At the LDA level, Al2AsP [Pmn21] (remark: doubtful) shows a me* of 0.32 mₑ.
According to GLLB-SC, GeSb4SnTe8 [C2/m] has a me* of 0.12 mₑ.
At the PBE+D3 level, Al5AsGa3Sb7 [P1] shows a me* of 0.04 mₑ.
According to PBE+U, MgTa2O6 [Amm2] (remark: doubtful) has a me* of 1.54 mₑ.
According to r2SCAN, As4Cd2GeSi [I-4] has a me* of 0.05 mₑ.
At the LDA level, GeN8Si5 [I-4] shows a me* of 0.61 mₑ.
At the PBE+D3 level, the indium aluminum oxide InAlO3 [R3c] shows a me* of 0.28 mₑ.
At the PBE level, the barium strontium hafnium oxide BaSrHf2O6 [I-42m] shows a me* of 0.63 mₑ.
According to PBEsol+D3(BJ), S3SeSn2 [Cm] (remark: doubtful) has a me* of 0.34 mₑ.
At the LDA level, a 2D slab of PtSSe5Sn2 [Cm] (2 layers) (remark: doubtful) shows a me* of 0.62 mₑ.
According to r2SCAN, AgCl6CsKSb [F-43m] has a me* of 0.37 mₑ.
At the r2SCAN level, Ge2CSi3N8 [Pm] shows a me* of 0.49 mₑ.